Simulation summary

At the HSE06 level, Cr3VTe8 [P-1] shows a calculated bandgap energy of 0.0 eV.

At the r2SCAN level, ZnNi2Sc4 [R-3m] shows a calculated bandgap energy of 0.0 eV.

According to HSE06, MgP6N12H4 [Cmce] has a calculated bandgap energy of 5.6 eV.

At the HSE06 level, FeYBa2O6 [Fm-3m] shows a calculated bandgap energy of 2.0 eV.

At the HSE06 level, RhRb2Cs2O4 [C2/m] shows a calculated bandgap energy of 2.5 eV.

According to HSE06, Tl2CeSe2Cl2 [I4/mmm] has a calculated bandgap energy of 1.2 eV.

According to HSE06, C12H25NO13 [P1] has a calculated bandgap energy of 6.3 eV.

According to r2SCAN, U5Ge4 [P63/mcm] has a calculated bandgap energy of 0.0 eV.